r2SCAN+rVV10 gives a (10-2)-oriented surface of SnZn$_3$PN$_5$ in P2$_1$ an ionization potential of 5.21 eV.

r2SCAN+rVV10 predicts that a (100)-oriented surface of Nb$_6$Ta$_7$Te$_{26}$ in Ama2 has an ionization potential of 5.24 eV.

r2SCAN+U+rVV10 gives a (0001)-oriented surface of CsNi$_2$GeO$_7$As in R-3 an ionization potential of 3.66 eV.

DFT-r2SCAN gives the (104) surface of MgAl6SiAs8 in P-421m an ionization potential of 5.30 eV.

r2SCAN+rVV10 gives a (0001)-oriented surface of In$_2$SrSe$_4$ in R-3m an ionization potential of 5.49 eV.

r2SCAN+rVV10 predicts that the (110) surface of BaSnAs2 in I4/mcm has an ionization potential of 2.25 eV.

r2SCAN+rVV10 predicts that a (01-11)-oriented surface of Ac$_2$O$_3$ in P-3m1 has an ionization potential of 4.68 eV.

DFT-r2SCAN predicts that an AlMg2SrBaLiN4(12-1) slab in P2_1/m has an ionization potential of 2.76 eV.

DFT-r2SCAN gives a (010)-oriented surface of WCs$_3$AsSe$_3$ in Pnma an ionization potential of 3.40 eV.

r2SCAN+rVV10 predicts that a (001)-oriented surface of GdSAt in Pmmn (nonmagnetic calculation) has an ionization potential of 6.37 eV.

r2SCAN+U+rVV10 gives a (110)-oriented surface of CuSiO$_3$ in P4/mbm an ionization potential of 6.89 eV.

DFT-r2SCAN predicts that a (10-12)-oriented surface of GaInTeO$_6$ in P-31c has an ionization potential of 7.22 eV.

DFT-r2SCAN gives the (010) surface of InAlF4 in Pnma an ionization potential of 4.69 eV.

DFT-r2SCAN predicts that a (100)-oriented surface of Mg$_2$AsN$_3$ in Cmc2$_1$ has an ionization potential of 4.50 eV.

r2SCAN+rVV10 predicts that a (011)-oriented surface of BeCaI$_4$ in P2$_1$/c has an ionization potential of 6.58 eV.

r2SCAN+rVV10 gives the (0001) surface of AlSe in P-62c an ionization potential of 5.85 eV.